First-principles data

Fd-3m LaRh2(110) on F-43m CdTe(110) by r2SCAN+rVV10 with HSE06 band edges (remark: this method failed a lab check: a barrier's change between two metals on one substrate) -> n-type barrier height 0.173 eV, p-type barrier height 1.12 eV
I41/amd WB(001) on R3m MoS2(0001) by r2SCAN+rVV10 with HSE06 band edges (remark: this method failed a lab check: a barrier's change between two metals on one substrate) -> n-type barrier height 0.375 eV, p-type barrier height 1.04 eV
P4/mmm TiAl(110) on F-43m CuI(110) by r2SCAN+rVV10 with HSE06 band edges (remark: this method failed a lab check: a barrier's change between two metals on one substrate) -> n-type barrier height 1.61 eV, p-type barrier height 0.946 eV
P6₃/mmc Tc(0001) deposited on P6₃mc InN(0001)A by r2SCAN+rVV10 with HSE06 band edges (remark: this method failed a lab check: a barrier's change between two metals on one substrate) -> n-type barrier height -0.258 eV, p-type barrier height 0.942 eV
Fm3̄m Au(111) deposited on Cmc2₁ Rb₂S₃(110) by r2SCAN+rVV10 with HSE06 band edges (remark: this method failed a lab check: a barrier's change between two metals on one substrate) -> n-type barrier height 1.61 eV, p-type barrier height 0.783 eV
Os(0001) on Al2O3(100) (β-gallia structure) by r2SCAN+rVV10 with HSE06 band edges -> n-type barrier height 2.52 eV
Fm3̄m Rh(111) deposited on P3̄m1 Ba₃MgNb₂O₉(112̄0) by r2SCAN+rVV10 with HSE06 band edges (remark: this method failed a lab check: a barrier's change between two metals on one substrate) -> n-type barrier height 0.830 eV, p-type barrier height 3.43 eV
Pd(110)/1L-HfS₂ contact by r2SCAN+rVV10 with HSE06 band edges (remark: this method failed a lab check: a barrier's change between two contacts, against spectra) -> n-type barrier height 0.585 eV, p-type barrier height 1.47 eV
I4₁/amd Sn(101) deposited on R3̄m B₆O(101̄1) by r2SCAN+rVV10 with HSE06 band edges (remark: this method failed a lab check: a barrier's change between two metals on one substrate) -> n-type barrier height 1.86 eV, p-type barrier height 0.948 eV
GaN channel with a Hf₀.₃Si₀.₇O₂ dielectric by r2SCAN with hybrid band edges (remark: a learned potential made the glass; this method failed a lab check: barrier for electrons) -> conduction band discontinuity ΔEc (positive if higher in Hf0.3Si0.7O2) 3.22 eV
Bi(0001)–KMgF₃(110) interface by r2SCAN+rVV10 with HSE06 band edges -> n-type barrier height 3.81 eV
Sn/AlP(110) by r2SCAN with HSE06 band edges (remark: this method failed a lab check: a barrier's change between two contacts on one III–V crystal; this method failed a lab check: a barrier's change between two nitrides or other such compounds on Si or Ge) -> n-type barrier height 0.722 eV, p-type barrier height 1.54 eV
Fm-3m ScAs(100) on I4/mmm BaO2(001) by r2SCAN+rVV10 with HSE06 band edges (remark: this method failed a lab check: a barrier's change between two metals on one substrate) -> n-type barrier height 0.410 eV, p-type barrier height 3.45 eV
Ti(0001)–SrF₂(110) interface by r2SCAN+rVV10 with HSE06 band edges -> n-type barrier height 2.22 eV
Fm3̄m Ag(110) deposited on P2₁ Te₂O₅(001), fit 3 by r2SCAN+rVV10 with HSE06 band edges (remark: this method failed a lab check: a barrier's change between two metals on one substrate) -> n-type barrier height 0.265 eV, p-type barrier height 3.07 eV
Rh(111)–rutile-type TiO₂(101) interface by r2SCAN+rVV10 with HSE06 band edges -> n-type barrier height 0.965 eV; vs lab value: Rh on TiO2 (rutile): Schottky barrier for electrons 0 eV (n-type, in hydrogen atmosphere)
NbSi2 on InGaAs2(001) by r2SCAN with HSE06 band edges (remark: this method failed a lab check: a barrier's change between two contacts on one III–V crystal; this method failed a lab check: a barrier's change between two nitrides or other such compounds on Si or Ge) -> n-type barrier height -0.230 eV, p-type barrier height 0.749 eV
Fm3̄m NbN(100) deposited on Pbcn MgTe₂O₅(110) by r2SCAN+rVV10 with HSE06 band edges (remark: this method failed a lab check: a barrier's change between two metals on one substrate) -> n-type barrier height 1.66 eV, p-type barrier height 1.61 eV
P6/mmm TaB₂(101̄1) deposited on Pbam PbZrO₃(100) by r2SCAN+rVV10 with HSE06 band edges (remark: this method failed a lab check: a barrier's change between two metals on one substrate) -> n-type barrier height 1.49 eV, p-type barrier height 2.04 eV
Im3̄m W(110) deposited on P2₁/c LaVO₄(011) by r2SCAN+rVV10 with HSE06 band edges (remark: this method failed a lab check: a barrier's change between two metals on one substrate) -> n-type barrier height 0.872 eV, p-type barrier height 4.25 eV
P4₂/mnm IrO₂(100) deposited on P6₃/mmc GaSe(0001), fit 2 by r2SCAN+rVV10 with HSE06 band edges (remark: this method failed a lab check: a barrier's change between two metals on one substrate) -> n-type barrier height 1.04 eV, p-type barrier height 0.758 eV
Fm3̄m Ag(111) deposited on P6₃/mmc LaSeF(0001), fit 2 by r2SCAN+rVV10 with HSE06 band edges (remark: this method failed a lab check: a barrier's change between two metals on one substrate) -> n-type barrier height -0.0364 eV, p-type barrier height 2.48 eV
P2₁/c Pt₅Se₄(001) deposited on P4̄m2 CdZnTe₂(100) [zincblende (110)] by r2SCAN+rVV10 with HSE06 band edges (remark: this method failed a lab check: a barrier's change between two metals on one substrate) -> n-type barrier height 1.03 eV, p-type barrier height 0.497 eV
Im-3m V(110) on F-43m GaN(110) by r2SCAN+rVV10 with HSE06 band edges (remark: this method failed a lab check: a barrier's change between two metals on one substrate) -> n-type barrier height 0.526 eV, p-type barrier height 2.48 eV
Mg(0001)/1L-BiOBr contact by r2SCAN+rVV10 with HSE06 band edges (remark: this method failed a lab check: a barrier's change between two contacts, against spectra) -> n-type barrier height -0.518 eV, p-type barrier height 3.63 eV
Fm3̄m YP(100) deposited on Pnma SrSnO₃(010) by r2SCAN+rVV10 with HSE06 band edges (remark: this method failed a lab check: a barrier's change between two metals on one substrate) -> n-type barrier height -0.163 eV, p-type barrier height 3.74 eV
Tm/BAs(001) by r2SCAN with HSE06 band edges (remark: this method failed a lab check: a barrier's change between two contacts on one III–V crystal; this method failed a lab check: a barrier's change between two nitrides or other such compounds on Si or Ge; 4f levels left out) -> n-type barrier height 0.986 eV, p-type barrier height 0.775 eV
monolayer GeS on ZrTe2 by r2SCAN+rVV10 with HSE06 band edges (remark: this method failed a lab check: a barrier's change between two contacts, against spectra) -> n-type barrier height 1.78 eV, p-type barrier height 0.623 eV
Fm-3m Ag(100) on P21/c LaVO4(010), fit 3 by r2SCAN+rVV10 with HSE06 band edges (remark: this method failed a lab check: a barrier's change between two metals on one substrate) -> n-type barrier height 0.788 eV, p-type barrier height 4.33 eV
Pnnm PtGe2(110) on P2/c MgWO4(110) by r2SCAN+rVV10 with HSE06 band edges (remark: this method failed a lab check: a barrier's change between two metals on one substrate) -> n-type barrier height 0.470 eV, p-type barrier height 4.34 eV
Pm3̄m YZn(110) deposited on F4̄3m SiC(110) by r2SCAN+rVV10 with HSE06 band edges (remark: this method failed a lab check: a barrier's change between two metals on one substrate) -> n-type barrier height 0.487 eV, p-type barrier height 1.74 eV
Pm-3m HoHg(100) on P4/nmm Ba2OTe(001) by r2SCAN+rVV10 with HSE06 band edges (remark: this method failed a lab check: a barrier's change between two metals on one substrate; 4f levels left out) -> n-type barrier height 0.0603 eV, p-type barrier height 2.36 eV